Computed values

compound	space group	case	functional	remark	result
monoclinic GaIn3Sb4	C2, monoclinic	neutral Sb_i center, supercell size: 24 atoms	r2SCAN+SOC	doubtful: a label or description may not fit the structure that was computed	DOS within ~0.4 eV of EF 0.399 states/eV per atom
orthorhombic Al4Co2Ir	Cmmm, orthorhombic	-	WC	-	DOS within ~0.4 eV of EF 0.475 states/eV per atom
ScTeSe	Cmcm	-	r²SCAN	-	DOS within ~0.4 eV of EF 0.232 states/eV per atom
ScFeSi	P-62m	-	OFR2	-	DOS within ~0.4 eV of EF 0.695 states/eV per atom; spin polarisation near the Fermi level -11.10 %; largest atomic spin magnetic moment 0.423 μ_B
monoclinic Ge2SbSe3	P21/m, monoclinic	-	r2SCAN+SOC	-	DOS within ~0.4 eV of EF 0.200 states/eV per atom
hexagonal Ba5Ga5Sn	P-6m2, hexagonal	-	r2SCAN+SOC	-	DOS within ~0.4 eV of EF 0.361 states/eV per atom
Zr6C3O2	C2/m	-	LDA	-	DOS within ~0.4 eV of EF 0.307 states/eV per atom
hexagonal Al3AuY3Zn2	P-62m, hexagonal	-	r²SCAN	-	DOS within ~0.4 eV of EF 0.452 states/eV per atom
MnFe2Pt8	C2/m	-	HSE	-	DOS within ~0.4 eV of EF 0.406 states/eV per atom; spin polarisation near the Fermi level -32.45 %; largest atomic spin magnetic moment 4.344 μ_B
tetragonal MoNiP2Sr	I-4m2, tetragonal	neutral C_i center, supercell size: 25 atoms	optB88-vdW	-	DOS within ~0.4 eV of EF 0.469 states/eV per atom
monoclinic As5SY6	C2/m, monoclinic	Sc_Y center (site 2 of 2), 1 of 18 replaced	HSE	-	DOS within ~0.4 eV of EF 0.143 states/eV per atom
tetragonal CoGa4Ni3Y2	P-4m2, tetragonal	neutral V_Ni center (4-fold site), supercell size: 30 atoms	GGA-PBEsol	-	DOS within ~0.4 eV of EF 0.700 states/eV per atom
Y4GaAsS2	P2/m	neutral Ga-on-S antisite (site 1 of 2), 32-atom cell	mTASK	-	DOS within ~0.4 eV of EF 0.303 states/eV per atom
tetragonal In2Lu5OSc	I4mm, tetragonal	-	GGA-PBEsol	-	DOS within ~0.4 eV of EF 0.864 states/eV per atom; mixing enthalpy with respect to Fm-3m Sc6In2O and Fm-3m Lu6In2O 5.891 meV/atom
ThSi2-type YSi2	I41/amd	Re substituting for Si, 1 in 20	LDA	-	DOS within ~0.4 eV of EF 0.463 states/eV per atom
tetragonal CrPd6V	P4/mmm, tetragonal	Ni_Pd center (next to 4 Cr and 8 Pd), 1 of 24 replaced	SOGGA	-	DOS within ~0.4 eV of EF 1.049 states/eV per atom; spin polarisation near the Fermi level 58.34 %; total magnetization of the cell 14.17 μ_B; largest atomic spin magnetic moment 2.991 μ_B
trigonal Mn2O6Zn	P-31m, trigonal	neutral V_Mn center, supercell size: 27 atoms	GGA-PBEsol	-	DOS within ~0.4 eV of EF 0.413 states/eV per atom; spin polarisation near the Fermi level 78.85 %; total magnetization of the cell 5 μ_B; largest atomic spin magnetic moment 1.721 μ_B
monoclinic Ag4GaSn	C2/m, monoclinic	-	LDA	-	DOS within ~0.4 eV of EF 0.293 states/eV per atom
tetragonal La2MgSi3Zn4	P-4m2, tetragonal	Ni_Zn center (site 3 of 3), 25% Ni-doped	LDA+SOC	-	DOS within ~0.4 eV of EF 0.378 states/eV per atom
tetragonal Se4V5	I4/m, tetragonal	-	vdW-DF2	-	DOS within ~0.4 eV of EF 0.730 states/eV per atom
tetragonal Ni2P2Zr	I4/mmm, tetragonal	Sc_Zr center, 1 of 5 replaced	r²SCAN	-	DOS within ~0.4 eV of EF 0.321 states/eV per atom
tetragonal Co5Cr2NiS8	I-4m2, tetragonal	-	OFR2	-	DOS within ~0.4 eV of EF 0.946 states/eV per atom
monoclinic PtS8Sn2Ti	P2/m, monoclinic	neutral Pt_i center, supercell size: 24 atoms	r2SCAN+D3(BJ)	-	DOS within ~0.4 eV of EF 0.077 states/eV per atom
Y2Pd6PS7	R3	far pair	rSCAN	-	DOS within ~0.4 eV of EF 0.236 states/eV per atom
trigonal BaBiO6Os	P312, trigonal	neutral V_O center, supercell size: 27 atoms	HSE	-	DOS within ~0.4 eV of EF 0.015 states/eV per atom; total magnetization of the cell 5 μ_B; largest atomic spin magnetic moment 1.499 μ_B
tetragonal CaCu2O4Sb2Se2	I4/mmm, tetragonal	neutral V_Cu center, supercell size: 44 atoms	r2SCAN+D3(BJ)	-	DOS within ~0.4 eV of EF 0.363 states/eV per atom
Y2Co4Si3P	P4mm	Ni substituting for Co (next to 4 Si), 1 in 16	GGA-PBEsol	-	DOS within ~0.4 eV of EF 0.667 states/eV per atom; spin polarisation near the Fermi level 5.77 %; largest atomic spin magnetic moment 0.280 μ_B
Mg2ScZn	P4mm	neutral Mg-on-Zn antisite, 32-atom cell	MS-PBEl	-	DOS within ~0.4 eV of EF 0.650 states/eV per atom
Au2Cu4Sn3Bi3	P3m1	-	rev-vdW-DF2	-	DOS within ~0.4 eV of EF 0.414 states/eV per atom
CrNi2	I4/mmm	neutral Ni vacancy, 27-atom cell	GGA-PBEsol	-	DOS within ~0.4 eV of EF 1.165 states/eV per atom
tetragonal AgSiSr	I-4m2, tetragonal	Zn_Ag center, 1 of 10 replaced	GGA-PBEsol	-	DOS within ~0.4 eV of EF 0.530 states/eV per atom
monoclinic Al2B4Fe3Mn	Cm, monoclinic	-	GGA-PBEsol	-	DOS within ~0.4 eV of EF 0.518 states/eV per atom; spin polarisation near the Fermi level 4.44 %; largest atomic spin magnetic moment 1.191 μ_B; mixing enthalpy with respect to Cmmm Mn2AlB2 and Cmmm Fe2AlB2 5.785 meV/atom